crystal & space group & case & theory & remark & result \\
\hline
NiMo$_{2}$Ti$_{3}$ & P4/mmm & neutral Mo vacancy defect, 24 atoms/cell & DFT-r2SCAN & - & max. displacement of host atoms 0.043 Å \\
B$_{4}$CO$_{4}$ & - & thin (110)-oriented layer, roughly 12 angstroms thick, using the ordered phase's crystallographic axes, outermost oxygen atoms replaced by selenium & DFT-PBEsol & - & computed direct band gap 1.408 eV \\
BiIn$_{2}$Ni$_{2}$ & P3m1 & - & MACE-MPA-0 (machine-learned potential) & - & heat of formation 0.0 eV/atom \\
ordered ZnSn$_{0.5}$Si$_{0.5}$N$_{2}$ & Pmn2$_{1}$ & substitutional Ga on the Si site, 1/4 substitution & DFT (LDA) & doubtful: it includes the strain energy of another functional's geometry & substitution energy 3.7 eV \\
GaZnZr$_{4}$ & P4/mcc & neutral Zr-on-Zn antisite, 24 atoms per supercell, pure elements as reference & DFT-PBEsol & - & E$_{f}$ 1.1 eV \\
Pb3S2Se & P21/m & (010) surface, 6.3 Å film & WC & - & IP 4.5 eV \\
MgCd4O5 & I4/mmm & (110) surface, 4.6 Å film & r2SCAN+D4 & - & computed direct band gap 1.258 eV \\
ordered Hf$_{0.5}$Ti$_{1.5}$CN & C2/m & - & DFT-HSE06 & - & computed band gap 0.0 eV \\
Zn$_{3}$S$_{2}$Te & P3m1 & substitutional I on the S site (site 1 of 2), 25% I doping & DFT-r2SCAN & - & net spin magnetic moment per cell 0.968 μ_B; largest on-site spin moment 0.244 μ_B \\
Pd$_{3}$CoFe$_{2}$ & P4/mmm & - & PET-OMat-S (machine-learned potential) & - & minimum optical phonon frequency ω$_{min}$ at the Γ point (imaginary modes negative) 78.94 cm⁻¹ \\
TiB & Pnma & Ga substituting for B, 6.25% Ga & DFT-r2SCAN & - & unit cell dimension a 6.166 Å; b-axis length 3.087 Å; cell length c 4.595 Å; average distance from the dopant site to its 2 nearest neighbors 2.088 Å; relative change in volume per atom 3.216 % \\
Ga$_{4}$InBP$_{6}$ & P1 & substitutional Cd on the Ga site (site 1 of 4), 1/8 substitution & HLE17 & - & computed width of the largest electronic gap close to E$_{F}$ 0.813 eV; computed gap between the highest occupied and lowest unoccupied levels 0.000 eV \\